gadolinium oxide (Gd7O12) [No. 148], calculated at 300 K by r2SCAN -> median free path ℓ of the phonons that carry heat 25 nm, median heat-carrier speed 2.6 km s⁻¹, median τ of heat-carrying phonons 8.3 ps
AuSc3O6 [P-1], at 600 K by r2SCAN -> median free path ℓ of the phonons that carry heat 15 nm, median heat-carrier speed 3.4 km s⁻¹, median τ of heat-carrying phonons 4.5 ps
Ta2Te3 [C2/m], at 300 K by r²SCAN+rVV10 -> median free path ℓ of the phonons that carry heat 66 nm, median heat-carrier speed 2.0 km s⁻¹, median τ of heat-carrying phonons 30 ps
barium calcium gallium oxide (BaCaGa4O8) [No. 44], calculated at 600 K by r2SCAN -> median free path ℓ of the phonons that carry heat 11 nm, median heat-carrier speed 2.6 km s⁻¹, median τ of heat-carrying phonons 3.9 ps